Calculated properties

According to r2SCAN+rVV10, a gain peak (mostly the O-H stretch of hydrogen-bonded OH bonded to Si) in the infrared difference spectrum (after less before, reacting groups only, field normal to the surface, 20 cm-1 line width) of the step O-H* + O-MoOCl3* → (O)2MoOCl2* + HCl (earlier: MoOCl4 binds at O-H and loses Cl as HCl) on amorphous SiO2 surface model (OH coverage = 4.1 nm⁻²) (computational cell 1.5 nm² in area) (remark: not checked against measurements; one small patch, and a learned potential made the glass; the product may have lower forms) has an IR intensity increase ΔI per cell, as one line of the same peak height of 9.9 km/mol.
According to r2SCAN+rVV10, a gain peak (mostly the symmetric C-H stretch of CH3 bonded to C) in the infrared difference spectrum (after less before, reacting groups only, field normal to the surface, 20 cm-1 line width) of the step ZnEt* → Zn* + Et* (earlier: ZnEt2 dissociates at its bond to Et) on clean Ru(0001) (computational cell 1.0 nm² in area) (remark: not checked against measurements; the product may have lower forms) has an IR intensity increase ΔI per cell, as one line of the same peak height of 28 km/mol.